Calculated properties

compound & symmetry & system & functional & remark & result & experiment \\
\hline
film of Te$_{2}$SO$_{7}$ (010) on cubic GaN (100) & - & - & r2SCAN+rVV10 & - & ideal work of separation 0.892 J m⁻²; shortest interfacial contact distance 2.08 Å; interfacial dipole energy -1.70 eV & - \\
film of BaO (100) on Ca$_{4}$Al$_{6}$O$_{13}$ (100) & - & - & r2SCAN+rVV10 & - & ideal work of separation 1.29 J m⁻²; shortest interfacial contact distance 1.76 Å; interfacial dipole energy -0.447 eV & - \\
film of Cu (110) on P$_{2}$O$_{5}$ (100) & - & - & r2SCAN+rVV10 & this method failed a lab check: work of separation & ideal work of separation 0.253 J m⁻² & - \\
P63/mmc Mg(0001) on R-3m MgB9N(0001) & - & - & r2SCAN+rVV10 & - & shortest interfacial contact distance 2.39 Å; interfacial dipole energy -0.365 eV & - \\
FeAlSi & I4mm, tetragonal & partner: MgO(001), face: (1 1 0) & r2SCAN meta-GGA & - & W$_{ad}$ on MgO(001) (r2SCAN) 0.33 J m⁻² & - \\
film of ZrSi$_{2}$ (010) on BaSrTi$_{2}$O$_{6}$ (110) [perovskite (100)] & - & - & r2SCAN+rVV10 & - & shortest interfacial contact distance 2.13 Å; interfacial dipole energy -0.668 eV & - \\
Al$_{2}$O$_{3}$ gate dielectric on GaN & - & - & dielectric-dependent PBE0 & a learned potential made the glass & theoretical insulator bandgap E$_{g}$ 7.25 eV & - \\
P-6m2 WC(11-20) on R-3c Fe2O3(01-12) & - & - & r2SCAN+rVV10 & - & shortest interfacial contact distance 1.96 Å; interfacial dipole energy 0.222 eV & - \\
film of NbAu$_{2}$ (11$\bar{2}$0) on AgIn$_{5}$Se$_{8}$ (001) & - & - & r2SCAN+rVV10 & - & shortest interfacial contact distance 2.51 Å; interfacial dipole energy -0.158 eV & - \\
film of SrCaSn (100) on trigonal SiO$_{2}$ (10$\bar{1}$0) & - & - & r2SCAN+rVV10 & - & shortest interfacial contact distance 2.15 Å & - \\
Cmc21 BaZnF4(010) on F-43m BeS(110) & - & - & r2SCAN+rVV10 with HSE06 band edges & - & VBO (BaZnF$_{4}$ − BeS) -3.26 eV; CBO (BaZnF$_{4}$ − BeS) -0.177 eV & - \\
P2/c YTaO4(001) on Pca21 Bi2MoO6(120) & - & - & r2SCAN+rVV10 & - & ideal work of separation 1.03 J m⁻²; shortest interfacial contact distance 2.19 Å; interfacial dipole energy 0.481 eV & - \\
Nb$_{2}$PdS$_{6}$ bilayer & - & - & r2SCAN+rVV10 & this method failed a lab check: work of separation & W$_{sep}$ 0.347 J m⁻² & - \\
In0.75Al0.25As0.3125P0.125Sb0.5625/Hg0.3125Mg0.6875Te on MgSe0.1875Te0.8125(110) & - & - & HSE06 + spin-orbit coupling & - & VBO (In$_{0.75}$Al$_{0.25}$As$_{0.3125}$P$_{0.125}$Sb$_{0.5625}$ − Hg$_{0.3125}$Mg$_{0.6875}$Te) 0.642 eV; theoretical bandgap of In$_{0.75}$Al$_{0.25}$As$_{0.3125}$P$_{0.125}$Sb$_{0.5625}$ 0.211 eV; theoretical bandgap of Hg$_{0.3125}$Mg$_{0.6875}$Te 1.59 eV & - \\
film of BaMoO$_{4}$ (101) on Bi$_{2}$O$_{2}$Se (112) & - & - & r2SCAN+rVV10 with HSE06 band edges & - & VBO (BaMoO$_{4}$ − Bi$_{2}$O$_{2}$Se) -2.67 eV; CBO (BaMoO$_{4}$ − Bi$_{2}$O$_{2}$Se) 1.91 eV & - \\
film of WSe$_{2}$ (0001) on hexagonal GaN (0001)A & - & - & r2SCAN+rVV10 & - & ideal work of separation 0.608 J m⁻²; shortest interfacial contact distance 2.82 Å; interfacial dipole energy -0.00392 eV & - \\
Nb$_{3}$Al electrode on HfO$_{2}$ & - & - & r2SCAN with HSE06 band edges & a learned potential made the glass; doubtful & hole barrier height 4.17 eV & - \\
film of ScPtSb (110) on tetragonal BaTiO$_{3}$ (110), coincidence cell 2 & - & - & r2SCAN+rVV10 & - & ideal work of separation 1.54 J m⁻²; shortest interfacial contact distance 1.98 Å; interfacial dipole energy 0.504 eV & - \\
Sn$_{3}$Te$_{4}$ & R$\bar{3}$m, rhombohedral & - & r2SCAN+rVV10 & - & total magnetic moment per atom 0.0 μB per atom & - \\
Cs$_{2}$ZrO$_{3}$ (100) surface & Cmcm, orthorhombic & - & DD-RSH-CAM, as a correction to r2SCAN & - & ionization energy (IE) calculated with the DD-RSH-CAM hybrid functional 5.14 eV; electron affinity (EA) from the DD-RSH-CAM hybrid functional -2.03 eV & - \\
Fm-3m Ag(100) on P42/mnm SnO2(110) & - & - & r2SCAN+rVV10 & this method failed a lab check: work of separation & ideal work of separation 1.30 J m⁻² & - \\
film of CaF$_{2}$ (111) on Si (111) & - & - & r2SCAN+rVV10 with HSE06 band edges & - & VBO (CaF$_{2}$ − Si) -4.23 eV; CBO (CaF$_{2}$ − Si) 4.14 eV & the interface of Si with CaF2: conduction band offset 2.3 eV (CaF2's edge is the higher, film, (111) face, XPS) \\
NiAlGe & F$\bar{4}$3m, cubic & partner: Ru(0001), face: (1 0 0) & r2SCAN+rVV10 & - & interfacial adhesion work W$_{adh}$ with Ru(0001) at the r²SCAN+rVV10 level 4.19 J m⁻²; wetting ratio with the ruthenium (0001) surface calculated using r2SCAN with the rVV10 van der Waals correction 0.649 & - \\
bilayer Ta2MoS6 & - & - & r2SCAN+rVV10 & - & out-of-plane interlayer stiffness 79.5 GPa/nm; k$_{s}$ 20.6 GPa/nm; spacing between the closest atomic planes of the two layers 3.01 Å & - \\
film of AlGaAs$_{2}$ (112) [zincblende (110)] on ilmenite-type CaSnO$_{3}$ (10$\bar{1}$4) & - & - & r2SCAN+rVV10 with HSE06 band edges & - & VBO (AlGaAs$_{2}$ − CaSnO$_{3}$) 3.17 eV; CBO (AlGaAs$_{2}$ − CaSnO$_{3}$) 0.119 eV & - \\
film of TiCoSb (100) on IrAs$_{3}$ (100), coincidence cell 2 & - & - & r2SCAN+rVV10 with HSE06 band edges & - & VBO (TiCoSb − IrAs$_{3}$) -1.24 eV; CBO (TiCoSb − IrAs$_{3}$) -0.572 eV & - \\
Cd (0001) contact to 1L WS$_{2}$ & - & - & r2SCAN+rVV10 & - & unrelaxed interfacial cleavage energy 0.451 J m⁻²; height of the monolayer above the substrate surface 3.22 Å; contact work function 3.83 eV; vacuum level shift on adding the 2D layer 0.336 eV & - \\
Pm-3m BaNbO3(100) on Fm-3m CaSe(100) & - & - & r2SCAN+rVV10 & this method failed a lab check: work of separation & ideal work of separation 1.55 J m⁻² & - \\
Fm-3m VH2(111) on R-3m NiCl2(0001) & - & - & r2SCAN+rVV10 & - & shortest interfacial contact distance 2.96 Å; interfacial dipole energy -0.565 eV & - \\
Fd-3m MgCu2(110) on F-43m BeS(110) & - & - & r2SCAN+rVV10 & - & shortest interfacial contact distance 2.21 Å; interfacial dipole energy -0.523 eV & - \\
Ba$_{3}$TiS$_{5}$ (001) contacted by Ta$_{2}$B (001) & - & - & r2SCAN+rVV10 with HSE06 band edges & this method failed a lab check: a barrier's change between two metals on one substrate & electron barrier height 0.262 eV; hole barrier height 1.94 eV & - \\
P213 OsSi(110) on P21/m HfSe3(001) & - & - & r2SCAN+rVV10 with HSE06 band edges & - & VBO (OsSi − HfSe$_{3}$) 0.329 eV; CBO (OsSi − HfSe$_{3}$) 0.296 eV & - \\